Calculated properties

ZrS, (100) film, about 9 Å thick, with O for the outermost S
functional: HISS
computed band gap: 0.00 eV

Cd6SnO8 (#225), point defect H_i[0], 30-atom supercell
functional: LDA
computed gap between filled and empty levels: 0.000 eV

HfZrN2O (I4mm)
functional: HSE06
computed band gap: 2.86 eV

Ti4SiCN (#36)
functional: LDA
density of states within about 0.4 eV of the Fermi level: 0.450 states/eV per atom
energy of mixing from Ti4SiN2 and Ti4SiC2 in the Cmcm structure: -14.94 meV/atom

Cu2CdGeSSe3 (#8)
functional: PET-OMat-S (machine-learned potential)
remark: without LO-TO splitting
highest zone-center phonon: 315 cm-1

Ba3Mn3Zn3Se8S (#8), two widely spaced dopants
functional: TASK
remark: not the ground state
net spin moment of the cell: 29.99 μB
largest spin moment on one atom: 4.596 μB

Hf5TiN5 (C2/m), (100) surface, 9.4 Å film
functional: HSEsol
remark: doubtful: it includes the strain energy of another functional's geometry
surface energy: 3.22 J/m2

BaAl2Si2 (#139)
functional: PBEsol
formation energy: -0.34 eV/atom

Sr2Pd4AuGa3 (P-4m2), neutral Pd vacancy (site 1 of 3), 30-atom cell
functional: r2SCAN
density of states within about 0.4 eV of the Fermi level: 0.430 states/eV per atom

BaZn2Ga5 (#71)
functional: HSE06
computed band gap: 0.00 eV

Sc3CoIn(10-10) (#194), slab thickness = 17.7 Å
functional: HSE06
density of states within about 0.2 eV of the Fermi level: 0.514 states/eV per atom

TaAu5 (#123), point defect v_Au[0] (site 3 of 3), Au-rich case, periodic cell with 24 atoms
functional: r2SCAN+SOC
remark: doubtful: it includes the strain energy of another functional's geometry
formation energy: 1.77 eV

Mn8V3FeAl4 (#221)
functional: vdW-DF-cx
remark: doubtful: it includes the strain energy of another functional's geometry
energy of mixing from Mn2FeAl and Mn2VAl in the Fm-3m structure: -11.89 meV/atom

BaMg2AuAg (#107)
functional: r2SCAN+SOC
volume: 25.7 Å³/atom

Cu4In3Sn (#25), point defect Ga_In (site 2 of 3), 1 of 12 replaced
functional: PBEsol
density of states within about 0.4 eV of the Fermi level: 0.300 states/eV per atom

Pd8TaIn7 (Fd-3m), far pair
functional: HSE06
remark: doubtful: it includes the strain energy of another functional's geometry
interaction energy of the pair (negative for attraction): 0.505 eV

IrCu, (110) film, about 8 Å thick ({110} on the underlying tetragonal axes), with Ru for the outermost Cu
functional: HSE06
work function: 5.64 eV

RbBaHgBi(110) (#216), slab thickness = 11.9 Å
functional: MS-PBEl
remark: doubtful: it includes the strain energy of another functional's geometry
surface energy: 0.22 J/m2

RhIn2 (Fm-3m)
functional: LDA
remark: without LO-TO splitting
highest zone-center phonon: 175 cm-1

NiAl2O4 (#141), point defect Li_Ni, 1 of 4 replaced
functional: AM05
density of states within about 0.4 eV of the Fermi level: 0.301 states/eV per atom
spin polarisation near the Fermi level: -99.44 %
net spin moment of the cell: 6.999 μB
largest spin moment on one atom: 1.742 μB

Ti4CuAg11 (#221)
functional: MACE-MPA-0 (machine-learned potential)
remark: doubtful: the cell and its end members may not have kept one structure
energy of mixing from TiCu3 and TiAg3 in the Fm-3m structure: 18.73 meV/atom

CaYCu2Ge2 (#164), point defect Y_Cu[0], 24-atom supercell
functional: PBEsol
density of states within about 0.4 eV of the Fermi level: 0.362 states/eV per atom

Ga4TeSe3 (Pmn21), S substituting for Te, 1 in 4
functional: HSE06+D3(BJ)
remark: doubtful: it includes the strain energy of another functional's geometry
substitution energy: -0.96 eV

CoNiW2P4(11-20) (#164), slab thickness = 8.2 Å
functional: HISS
density of states within about 0.2 eV of the Fermi level: 0.355 states/eV per atom